Al2MgO4 spinel, manganese on the aluminum site, 1 in 16; DFT (PBEsol); net spin moment of the cell: 4 μB; largest spin moment on one atom: 3.602 μB
triclinic Fe2WMo5S8 (P1); DFT (r2SCAN); formation energy: -0.7 eV per atom
PdPtBa2, (100) thin film, about 11 Å thick (on the ordered crystal's own axes); hybrid DFT (HSE06); work function: 2.6 eV
orthorhombic Pb2MgSSe2 (Imm2), (010) facet, 11.8 Å film; HISS; electron affinity: 3.1 eV
hexagonal Al3ZnNb2 (P63/mmc), nickel on the zinc site, 1 in 6; DFT (LDA) (remark: doubtful: it includes the strain energy of another functional's geometry); substitution energy: -1.5 eV
tetragonal SnIr2U2 (P4/mbm); hybrid DFT (HSE06); density of states within about 0.4 eV of the Fermi level: 0.560 states/eV per atom; spin polarisation near the Fermi level: 23.88 %; largest spin moment on one atom: 1.901 μB
monoclinic TiHfGe2O8 (Pm), sulfur on the oxygen site (site 1 of 8), 6.25% S; DFT (PBEsol); calculated widest gap near the Fermi level: 1.352 eV; calculated gap between filled and empty levels: 1.352 eV
Ca3Pd2Ga3Ge (P31m), neutral Ga vacancy, 27-atom cell, from the pure elements; DFT (PBEsol); formation energy: 1.2 eV